Ca8Pd6CuAg [Fmm2]
functional: DFT (r2SCAN)
mean distance from Ag to its 2 nearest neighbours: 2.762 Å

CuAgBiO3 [Pc]
functional: DFT (PBEsol)
mean distance from Ag to its 2 nearest neighbours: 2.171 Å
mean distance from Cu to its 2 nearest neighbours: 1.884 Å

Sc4CuAg3O8 [Imm2]
functional: DFT (r2SCAN)
mean distance from Ag to its 2 nearest neighbours: 2.061 Å

Sc4Cu3AgO8 [Imm2]
functional: DFT (r2SCAN)
mean distance from Ag to its 2 nearest neighbours: 2.036 Å